Simulation summary

Calculations on Fe5RhIr6 intermetallic (Cmmm, #65) with r2SCAN meta-GGA yield a mean Fe Bader volume of 9.4 Å^3, a mean Rh Bader volume of 13.6 Å^3 and a mean Ir Bader volume of 16.8 Å^3. With r2SCAN meta-GGA, we obtain for Nb6AuIn (Pm-3) a mean Nb Bader volume of 17.0 Å^3, a mean Au Bader volume of 22.7 Å^3 and a mean In Bader volume of 20.5 Å^3. With r2SCAN+U+rVV10, we obtain for NaTlMnCl5 (C2/c) a mean Na Bader volume of 9.5 Å^3, a mean Tl Bader volume of 32.1 Å^3, a mean Mn Bader volume of 12.7 Å^3 and a mean Cl Bader volume of 33.0 Å^3. With r2SCAN+U, we obtain for CsKWF6 (P-31c) a mean Cs Bader volume of 38.0 Å^3, a mean K Bader volume of 20.1 Å^3, a mean W Bader volume of 11.4 Å^3 and a mean F Bader volume of 17.5 Å^3. Calculations on MnFe intermetallic (Imma, #74) with r2SCAN meta-GGA yield a mean Mn Bader volume of 12.4 Å^3 and a mean Fe Bader volume of 13.2 Å^3. With r2SCAN+rVV10, we obtain for CsBaVTe4 (P21/m) a mean Cs Bader volume of 39.3 Å^3, a mean Ba Bader volume of 28.9 Å^3, a mean V Bader volume of 12.5 Å^3 and a mean Te Bader volume of 48.0 Å^3. Calculations on BaCuVTe3 (barium copper vanadium telluride) (Cmcm, #63) with r2SCAN+rVV10 yield a mean Ba Bader volume of 27.3 Å^3, a mean Cu Bader volume of 14.8 Å^3, a mean V Bader volume of 12.8 Å^3 and a mean Te Bader volume of 36.7 Å^3. Calculations on VPd6Zn intermetallic (P4/mmm, #123) with r2SCAN meta-GGA yield a mean V Bader volume of 9.8 Å^3, a mean Pd Bader volume of 15.7 Å^3 and a mean Zn Bader volume of 11.4 Å^3.